Calculated properties

RPBE predicts that one W atom adsorbed on the Pt(111) slab with an applied equibiaxial tensile strain of 3% (remark: the same calculation in r2SCAN+rVV10 missed its lab check on metal adatoms; the adatom is metastable, as it's lower once it enters or rearranges the surface; the program warned about an electronic state) has an E_ads (vs. isolated atom, negative = bound) of -6.508 eV.

r2SCAN+rVV10 gives a single Ni adatom on monolayer 1T-ZrS2 (remark: this method missed its lab check on metal adatoms) an E_ads (vs. isolated atom, negative = bound) of -4.505 eV.

GGA-PBEsol gives a single In adatom on the Rh(111) surface (remark: the same calculation in r2SCAN+rVV10 missed its lab check on metal adatoms) an E_ads (vs. isolated atom, negative = bound) of -3.703 eV.

GGA-PBEsol gives a single Hf adatom on the W(110) surface (remark: the same calculation in r2SCAN+rVV10 missed its lab check on metal adatoms) an E_ads (vs. isolated atom, negative = bound) of -6.997 eV.

r2SCAN+rVV10 predicts that one Ag adatom on the Cu(100) surface biaxially compressed by 1.5% (remark: this method missed its lab check on metal adatoms) has an E_ads (vs. isolated atom, negative = bound) of -2.841 eV.

r2SCAN+rVV10 predicts that a single Pt adatom on the Os(0001) surface (remark: this method missed its lab check on metal adatoms) has an E_ads (vs. isolated atom, negative = bound) of -5.873 eV.

HSE06+D3(BJ)//r2SCAN+rVV10 gives a single Fe adatom on monolayer 1T-HfS2 (remark: the same calculation in r2SCAN+rVV10 missed its lab check on metal adatoms) an E_ads (vs. isolated atom, negative = bound) of -2.634 eV.

HSE06+D3(BJ)//r2SCAN+rVV10 gives Co single adatom on one-layer WS2, 3% biaxial stretch (remark: the same calculation in r2SCAN+rVV10 missed its lab check on metal adatoms) an E_ads (vs. isolated atom, negative = bound) of -1.330 eV.

r2SCAN+rVV10 gives a single Hf adatom on the Ta(100) surface (remark: this method missed its lab check on metal adatoms) an E_ads (vs. isolated atom, negative = bound) of -5.897 eV.

RPBE gives a single Bi adatom on the Pd(111) surface (remark: the same calculation in r2SCAN+rVV10 missed its lab check on metal adatoms; the slab's magnetism may be an artefact) an E_ads (vs. isolated atom, negative = bound) of -3.598 eV.

rev-vdW-DF2 predicts that a single Mn adatom on 1.5%-biaxially-tensile-strained graphene (remark: the same calculation in r2SCAN+rVV10 missed its lab check on metal adatoms) has an E_ads (vs. isolated atom, negative = bound) of -0.296 eV.